First-principles data

r2SCAN meta-GGA predicts that orthorhombic Ga2In2P3Sb (space group Cmm2, orthorhombic) has an average electron effective mass of 0.07 m_0.
r2SCAN meta-GGA gives monoclinic InNaAs2O7 (space group C2, monoclinic) an average electron effective mass of 0.36 m_0.
N12 gives orthorhombic AuLaS2 (space group Pmma, orthorhombic) (remark: doubtful: the gap is so narrow that the bands may be inverted) an average electron effective mass of 0.60 m_0.
r2SCAN meta-GGA gives MgGa2SeSTe2 (space group P1) (remark: doubtful) an average electron effective mass of 0.24 m_0.
r2SCAN meta-GGA gives cubic AlCoVLi (space group F-43m, cubic) an average electron effective mass of 0.54 m_0.
TASK predicts that triclinic Cs6B2AsP3 (space group P1, triclinic) has an average electron effective mass of 0.89 m_0.
optB88-vdW gives trigonal SnGeSiO6 (space group P312, trigonal) an average electron effective mass of 0.24 m_0.
DFT (PBEsol) predicts that cubic BiRuZrLi (space group F-43m, cubic) has an average electron effective mass of 0.32 m_0.
v2-sregTM predicts that cubic PbMg2O4 (space group Fd-3m, cubic) has an average electron effective mass of 0.16 m_0.
WC predicts that Ba3STe2 (space group P-3m1) has an average electron effective mass of 0.40 m_0.
r2SCAN meta-GGA predicts that monoclinic Al8P3As4Sb (space group Pm, monoclinic) has an average electron effective mass of 0.30 m_0.
HSE06 hybrid DFT gives rhombohedral CdBe3SeTe3 (space group R3m, rhombohedral) (remark: doubtful) an average electron effective mass of 0.37 m_0.